Simulation summary

Within r2SCAN, C3 Re1 W2 [No. 155] is found to have a modulus of rigidity (G) of 304 GPa and a Young's modulus (Y) of 733 GPa.
Mg1 O6 Sn2 Sr1 [No. 146] was studied in r2SCAN, where its modulus of rigidity (G) equals 64 GPa and its Young's modulus (Y) equals 165 GPa.
Within r2SCAN, In1 K1 P1 Sb3 [No. 11] is found to have a modulus of rigidity (G) of 17 GPa and a Young's modulus (Y) of 41 GPa.
Within r2SCAN, CaAgI3 [C2/c] is found to have a modulus of rigidity (G) of 5 GPa and a Young's modulus (Y) of 13 GPa.